Calculations on CuSnO2 in P4mm with PBE+D3(BJ) (remark: doubtful) yield a lattice parameter c of 4.050 angstrom.

Calculations on Hg substituting for Al in Al2SbAs in P-4m2 (25% Hg) with PBEsol yield a lattice parameter c of 6.276 angstrom, an average distance from the impurity site to the 4 nearest atoms of 2.734 angstrom and a relative change in volume per atom of 2.588 %.

With PBEsol, we obtain for Pb2ZrSnO6 in P4mm (remark: doubtful) a lattice parameter c of 8.293 angstrom.

Calculations on Hf2Si2SeS in P4mm with PBEsol (remark: doubtful) yield a lattice parameter c of 8.215 angstrom.

Calculations on the In_Ti defect in titanium dioxide in I4/mmm (25% In substitution) with LDA yield a lattice parameter c of 3.805 angstrom, an average distance from the impurity site to the 4 nearest atoms of 2.010 angstrom and a relative change in volume per atom of 7.560 %.

Calculations on matlockite-type BaFI with PBE (remark: doubtful) yield a lattice parameter c of 8.471 angstrom. Experimentally, it has a = 4.654, c = 7.962 Å (PbFCl type, single crystal, X-ray diffraction).

Calculations on the I_S defect in CdHgSTe in R3m (1 in every 7 substituted) with PBEsol (remark: doubtful) yield a lattice parameter c of 21.41 angstrom.

With PBE, we obtain for the As_Se defect in trigonal selenium in P3121 (1 in every 27 substituted) (remark: doubtful: the k-mesh, or the interpolation on it, may be too coarse) a lattice parameter c of 5.079 angstrom and a relative change in volume per atom of -4.309 %.

With PBE, we obtain for YbMg2SbBi in P3m1 (remark: doubtful) a lattice parameter c of 7.591 angstrom.

With r²SCAN+D3(BJ), we obtain for AgO4I in I-42m (remark: doubtful) a lattice parameter c of 6.882 angstrom.

Calculations on the Fe_Ga defect in gallium arsenide in I-4m2 (doped at 1 in 16, biaxially strained by +3% in the (001) plane) with PBEsol (remark: doubtful) yield a lattice parameter c of 5.458 angstrom.

With PBE+D3(BJ), we obtain for Sn substituting for Ti in TiPBr in Pmmn (1 in 8) (remark: doubtful) a lattice parameter c of 7.705 angstrom and a relative change in volume per atom of 4.601 %.

With PBE, we obtain for the Cl_O defect (2-fold site) in tetragonal perovskite lead titanate (1 in every 18 substituted) a lattice parameter c of 4.981 angstrom, an average distance from the impurity site to the 2 nearest atoms of 2.451 angstrom and a relative change in volume per atom of 7.447 %.